Calculations on InGaAs2 (P3m1, #156) with PBEsol yield a formation energy of -0.22 eV per atom.

With PBE+D4, we obtain for sulphohalite (Na6S2O8FCl) a formation energy of -2.01 eV per atom.

Calculations on IrAl3 (Pm-3m, #221) with PBEsol yield a formation energy of -0.48 eV per atom.

Calculations on HfGe (Fm-3m, #225) with SevenNet-0 (machine-learned potential) yield a formation energy of -0.59 eV per atom.

Calculations on LiCaTiH6 (F-43m) with PBE yield a formation energy of -0.16 eV per atom.

With MACE-MPA-0 (machine-learned potential), we obtain for SnGeSi2O8 (Pmmm, #47) a formation energy of -2.13 eV per atom.

With PBEsol, we obtain for Na2SbNbO6 (R-3, #148) a formation energy of -2.14 eV per atom.

Calculations on RuNiSi2 (P21, #4) with r2SCAN (remark: doubtful: it includes the strain energy of another functional's geometry) yield a formation energy of -0.58 eV per atom.

With SevenNet-0 (machine-learned potential), we obtain for CaSrRu2O6 (Imm2, #44) a formation energy of -1.80 eV per atom.

Calculations on Hg2SSe (P4/nmm, #129) with SevenNet-l3i5 (machine-learned potential) yield a formation energy of -0.01 eV per atom.

Calculations on SrPbTi2O6 (I4mm) with SevenNet-0 (machine-learned potential) yield a formation energy of -2.76 eV per atom.

Calculations on ZnLaScO4 (I4mm, #107) with LDA yield a formation energy of -2.82 eV per atom.

With MACE-MPA-0 (machine-learned potential), we obtain for NbSbI (P-6m2) (remark: doubtful: it includes the strain energy of another functional's geometry) a formation energy of -0.16 eV per atom.

With PBE+D3(BJ), we obtain for LuTlPI (R3m) a formation energy of -1.05 eV per atom.

Calculations on FeNi2 (Fd-3m) with PBE yield a formation energy of 0.10 eV per atom.

With PBE+D4, we obtain for CdZn3O4 (Amm2) a formation energy of -1.30 eV per atom.

With r2SCAN, we obtain for Suzuki-type Li6MgCl8 (Fm-3m, #225) (remark: doubtful: it includes the strain energy of another functional's geometry) a formation energy of -2.10 eV per atom.

Calculations on Nb4CN3 (Cmmm, #65) with r2SCAN yield a formation energy of -1.07 eV per atom.

Calculations on Nb2BAs (P63/mmc) with MACE-MPA-0 (machine-learned potential) yield a formation energy of -0.68 eV per atom.

In experiments on InP (F-43m), the formation enthalpy is -88.7 kJ/mol, or -0.46 eV/atom (298 K). With PBE, we obtain for InP a formation energy of -0.24 eV per atom.

Calculations on Au2Se3 (Fdd2, #43) with PBEsol yield a formation energy of 0.01 eV per atom.

With PET-MAD-S 1.6 (machine-learned potential), we obtain for Sn2GeSi (Pmm2, #25) a formation energy of 0.12 eV per atom.

Calculations on Mg3ZnSe4 (R-3m, #166) with rev-vdW-DF2 yield a formation energy of -1.01 eV per atom.

Calculations on Sr5MoV4O15 (C2/m, #12) with PBE+U yield a formation energy of -2.87 eV per atom.